transition-state theory on HSE06-D3(BJ)//r2SCAN+rVV10 run on Cu2O(100) with bridging OH at an areal density of 5.6/nm², standing in for copper's native oxide, Mo(C6H6)2 adsorbed, lateral cell area 1.43 nm², under 10 Pa of gas (remark: not checked against measurements; a structure isn't fully relaxed) finished: log10 θ_mol,eq (fractional, non-reactive) at 250 °C = -3.3
transition-state theory on ωB97M-V//r2SCAN+rVV10 run on methylated a-SiO2 (SiOCH model) with 2.8 Si-CH3 and 1.4 OH per nm², dichlorodimethylsilane adsorbed, lateral cell area 1.45 nm², under 10 Pa of gas (remark: not checked against measurements; one patch of a glass that a learned potential made; the slab may have a lower form) finished: log10 θ_mol,eq (fractional, non-reactive) at 250 °C = -7.0
transition-state theory on optB88-vdW//r2SCAN+rVV10 run on amorphous Ta2O5 film surface with an areal OH density of 4.7/nm², bis(ethylcyclopentadienyl)ruthenium adsorbed on a full inhibitor layer of aniline (bound by aniline + OH* → C6H6N* + H2O; 3.9 per nm²), less one molecule per cell,, lateral cell area 1.27 nm², under 10 Pa of gas (remark: not checked against measurements; crowded by its periodic images; one patch of a glass that a learned potential made; the slab has a lower form; with estimated vibrations) finished: log10 θ_mol,eq (fractional, non-reactive) at 250 °C = -6.1
transition-state theory on r2SCAN+rVV10 run on a-Si3N4 with an areal density of 4.3 per nm² for NH2 and 4.3 per nm² for NH, HfCl4 adsorbed on a full inhibitor layer of benzenethiol (bound by PhSH + NH2* → C6H5S* + NH3; 3.4 per nm²), lateral cell area 1.16 nm², under 10 Pa of gas (remark: not checked against measurements; one patch of a glass that a learned potential made; the slab has a lower form; with estimated vibrations) finished: log10 θ_mol,eq (fractional, non-reactive) at 250 °C = -9.0
transition-state theory on optB88-vdW//r2SCAN+rVV10 run on clean (0001) facet of Ru, tricarbonyl(trimethylenemethane)ruthenium adsorbed on a full inhibitor layer of benzaldehyde (bound by benzaldehyde → C7H5O* + ½ H2; 2.5 per nm²), lateral cell area 1.57 nm², under 10 Pa of gas (remark: not checked against measurements; with estimated vibrations) finished: log10 θ_mol,eq (fractional, non-reactive) at 250 °C = -6.2
transition-state theory on r2SCAN+rVV10 run on bare W(110), bis(cyclopentadienyl)dimethylhafnium adsorbed on a full inhibitor layer of (dimethylamino)trimethylsilane (bound by SiMe3(NMe2) → SiC5H14N* + ½ H2; 2.0 per nm²), less one molecule per cell,, 1.48 nm² cell, gas at 10 Pa (remark: not checked against measurements; with estimated vibrations) finished: log10 θ_mol,eq (fractional, non-reactive) at 250 °C = 0.0
transition-state theory on HSE06-D3(BJ)//r2SCAN+rVV10 run on amorphous Al2O3 with 7.2 OH per nm², tetrakis(dimethylamido)molybdenum adsorbed on a full inhibitor layer of acetylacetone (enol) (bound by Hacac + OH* → C5H7O2* + H2O; 3.6 per nm²), less one molecule per cell,, 1.11 nm² cell, gas at 10 Pa (remark: not checked against measurements; one patch of a glass that a learned potential made; the slab has a lower form; with estimated vibrations) finished: log10 θ_mol,eq (fractional, non-reactive) at 250 °C = -8.0
transition-state theory on r2SCAN+rVV10 run on clean (111) facet of Pt, tricarbonyl(1,3-cyclohexadiene)ruthenium adsorbed, lateral cell area 1.07 nm², under 10 Pa of gas (remark: its electronic state is in doubt; the adsorbed molecule has a nearly broken bond) finished: log10 θ_mol,eq (fractional, non-reactive) at 250 °C = 0.0
transition-state theory on optB88-vdW//r2SCAN+rVV10 run on OH-terminated a-WO3 (4.1 OH/nm²) as a model for tungsten native oxide, MoO2Cl2 adsorbed on a full inhibitor layer of butanethiol (bound by BuSH + OH* → C4H9S* + H2O; 4.1 per nm²), lateral cell area 1.46 nm², under 10 Pa of gas (remark: not checked against measurements; one patch of a glass that a learned potential made; with estimated vibrations) finished: log10 θ_mol,eq (fractional, non-reactive) at 400 °C = -7.4
transition-state theory on r2SCAN+rVV10 run on bare Co(0001), HfCl4 adsorbed on a full inhibitor layer of butanethiol (bound by BuSH → C4H9S* + ½ H2; 6.1 per nm²), 1.47 nm² cell, gas at 10 Pa (remark: not checked against measurements; with estimated vibrations) finished: log10 θ_mol,eq (fractional, non-reactive) at 250 °C = -10.5
transition-state theory on optB88-vdW//r2SCAN+rVV10 run on bare Mo(110), HfCl4 adsorbed on a full inhibitor layer of butylphosphonic acid (bound by BuPO3H2 → PC4H10O3* + ½ H2; 5.9 per nm²), 1.54 nm² cell, gas at 10 Pa (remark: not checked against measurements; with estimated vibrations) finished: log10 θ_mol,eq (fractional, non-reactive) at 250 °C = -8.9
transition-state theory on rev-vdW-DF2//r2SCAN+rVV10 run on amorphous TiO2 film surface with an areal OH density of 4.1/nm², MoCl5 adsorbed on a full inhibitor layer of trimethoxy(propyl)silane (bound by Si(nPr)(OMe)3 + H* → SiC5H13O2* + CH4O; 2.0 per nm²), less one molecule per cell,, lateral cell area 1.46 nm², under 10 Pa of gas (remark: not checked against measurements; one patch of a glass that a learned potential made; with estimated vibrations) finished: log10 θ_mol,eq (fractional, non-reactive) at 400 °C = -3.9
transition-state theory on rev-vdW-DF2//r2SCAN+rVV10 run on amorphous HfO2 film surface with an areal OH density of 6.7/nm², (cyclopentadienyl)trimethoxohafnium adsorbed on a full inhibitor layer of bis(dimethylamino)dimethylsilane (bound by SiMe2(NMe2)2 + H* → SiC4H12N* + C2H7N; 1.7 per nm²), lateral cell area 1.19 nm², under 10 Pa of gas (remark: not checked against measurements; one patch of a glass that a learned potential made; with estimated vibrations) finished: log10 θ_mol,eq (fractional, non-reactive) at 250 °C = -8.6
transition-state theory on r2SCAN+rVV10 run on clean (111) facet of Cu, tetrakis(dimethylamido)hafnium adsorbed on a full inhibitor layer of pyrrole (bound by pyrrole → C4H4N* + ½ H2; 4.0 per nm²), less one molecule per cell,, lateral cell area 1.48 nm², under 10 Pa of gas (remark: not checked against measurements; the inhibitors move aside, over an unknown barrier; with estimated vibrations) finished: log10 θ_mol,eq (fractional, non-reactive) at 250 °C = -6.5
transition-state theory on optB88-vdW//r2SCAN+rVV10 run on pristine TiN(100), tricarbonyl(trimethylenemethane)ruthenium adsorbed on a full inhibitor layer of thiophene (bound by thiophene → C4H3S* + ½ H2; 3.9 per nm²), less one molecule per cell,, lateral cell area 1.78 nm², under 10 Pa of gas (remark: not checked against measurements; with estimated vibrations) finished: log10 θ_mol,eq (fractional, non-reactive) at 250 °C = -0.9
transition-state theory on HSE06-D3(BJ)//r2SCAN+rVV10 run on adsorbate-free Ge(100) with p(2×2) dimer buckling, PH3 adsorbed, lateral cell area 1.28 nm², under 10 Pa of gas (remark: not checked against measurements) finished: log10 θ_mol,eq (fractional, non-reactive) at 250 °C = -1.0
transition-state theory on ωB97M-V//r2SCAN+rVV10 run on AlN(0001) slab in which three of every four top aluminum atoms carry NH2 and the fourth carries NH3, dicarbonyl(methylcyclopentadienyl)(nitrosyl)molybdenum adsorbed, lateral cell area 1.00 nm², under 10 Pa of gas (remark: not checked against measurements; the polar slab has an unscreened field) finished: log10 θ_mol,eq (fractional, non-reactive) at 250 °C = -7.3
transition-state theory on optB88-vdW//r2SCAN+rVV10 run on hydroxylated monoclinic ZrO2(-111) with 4.5 bridging OH nm⁻², MoCl5 adsorbed, lateral cell area 1.33 nm², under 10 Pa of gas (remark: not checked against measurements; includes a rearrangement of the surface) finished: log10 θ_mol,eq (fractional, non-reactive) at 250 °C = 0.0
transition-state theory on rev-vdW-DF2//r2SCAN+rVV10 run on amorphous Si2N2O with 1.7 NH2, 3.4 OH and 3.4 NH per nm², BCl3 adsorbed, 1.18 nm² cell, gas at 10 Pa (remark: not checked against measurements; includes a surface proton's move; one patch of a glass that a learned potential made; the slab has a lower form) finished: log10 θ_mol,eq (fractional, non-reactive) at 250 °C = -0.7